DFT results

crystal  system  theory  remark  result
amorphous Ga-Zn oxide (Ga:Zn = 5:1)  Ga atom (bonded to 4 O; 2.82 Å from the defect) at interstitial H (charge -1; as H on metal; nearest metals Ga at 1.5 Å, Zn at 2.1 Å, Ga at 2.5 Å, Ga at 2.8 Å and Ga at 2.9 Å)  r2SCAN  such values missed their lab check; a learned potential made the glass; usually not the lowest form at this charge; the sign means little, as η is near 1  quadrupole coupling C_Q of ⁷¹Ga 12.2 MHz; field-gradient asymmetry η 0.92
non-crystalline In–Ga–Zn oxide with [In]:[Ga]:[Zn] = 2:3:1  Ga atom (bonded to 4 O; 3.84 Å from the defect) at an O vacancy holding one H (charge -1; as H on metal; the missing O was bonded to 1 In and 2 Ga; nearest metals In at 1.8 Å, Ga at 1.8 Å, Ga at 2.4 Å, Zn at 2.8 Å and In at 2.9 Å)  r2SCAN  such values missed their lab check; a learned potential made the glass; metals trap two of the electrons, and in HSE06 such forms are almost never as stable as charge +1  quadrupole coupling C_Q of ⁷¹Ga 9.3 MHz; field-gradient asymmetry η 0.69
amorphous In-Ga-Zn oxide (In:Ga:Zn = 1:2:1)  Ga atom (bonded to 4 O; 3.22 Å from the defect) at an O vacancy (charge +2; the missing O was bonded to 1 In, 1 Ga and 1 Zn; nearest metals Zn at 2.4 Å, Ga at 2.8 Å, In at 2.9 Å, Ga at 3.1 Å and Ga at 3.2 Å)  LAK on r²SCAN geometries  such values missed their lab check; a learned potential made the glass  quadrupole coupling C_Q of ⁷¹Ga -13.9 MHz
non-crystalline In–Ga–Zn oxide with [In]:[Ga]:[Zn] = 1:4:1  Ga atom (neighbours O at 1.83, 1.90, 1.94, 1.99 and 2.05 Å; nearest metal Ga at 2.89 Å; 2.41 Å from the defect) at interstitial H (charge +1; as a hydroxyl; nearest metals Ga at 2.4 Å, Ga at 2.4 Å, Ga at 2.8 Å, Zn at 3.0 Å and Ga at 3.1 Å)  LAK on r²SCAN geometries  such values missed their lab check; a learned potential made the glass  quadrupole coupling C_Q of ⁷¹Ga 21.9 MHz; field-gradient asymmetry η 0.60
amorphous ternary oxide containing indium and gallium in a mole ratio of 1 to 5  Ga atom (bonded to 5 O; to 4 O without the defect; 3.49 Å from the defect) at interstitial H (charge +1; as a hydroxyl; nearest metals Ga at 2.3 Å, Ga at 2.5 Å, In at 2.8 Å, Ga at 2.8 Å and In at 3.3 Å)  LAK on r²SCAN geometries  such values missed their lab check; a learned potential made the glass; includes a lasting rearrangement of the glass  quadrupole coupling C_Q of ⁷¹Ga 22.9 MHz
amorphous ternary oxide containing gallium and zinc in a mole ratio of 2 to 1  Ga atom (bonded to 4 O; 3.41 Å from the defect) at an O vacancy holding two H (charge +2; as one H on metal and a hydroxyl; the missing O was bonded to 2 Ga and 1 Zn; nearest metals Zn at 1.7 Å, Ga at 1.8 Å, Ga at 3.1 Å, Ga at 3.3 Å and Ga at 3.3 Å)  HSE06 on r²SCAN geometries  such values missed their lab check; a learned potential made the glass; includes a lasting rearrangement of the glass  quadrupole coupling C_Q of ⁷¹Ga 17.2 MHz
amorphous Ga₂O₃ (a-Ga₂O₃)  Ga atom (with a share of the trapped electrons; neighbours O at 1.92, 2.01, 2.01 and 2.11 Å; nearest metal Ga at 2.46 Å; 3.34 Å from the defect) at interstitial H (charge -1; as a hydroxyl; nearest metals Ga at 2.5 Å, Ga at 2.6 Å, Ga at 3.1 Å, Ga at 3.1 Å and Ga at 3.2 Å)  LAK on r²SCAN geometries  such values missed their lab check; a learned potential made the glass; metals trap two of the electrons; includes a lasting rearrangement of the glass  quadrupole coupling C_Q of ⁷¹Ga -15.3 MHz; field-gradient asymmetry η 0.61
amorphous In-Ga oxide (In:Ga = 1:2)  Ga atom (bonded to 4 O; 3.00 Å from the defect) at interstitial H (charge +1; as a hydroxyl; nearest metals Ga at 2.3 Å, Ga at 2.7 Å, In at 2.7 Å, Ga at 2.8 Å and Ga at 2.9 Å)  r2SCAN  such values missed their lab check; a learned potential made the glass; includes a lasting rearrangement of the glass  quadrupole coupling C_Q of ⁷¹Ga 7.8 MHz; field-gradient asymmetry η 0.78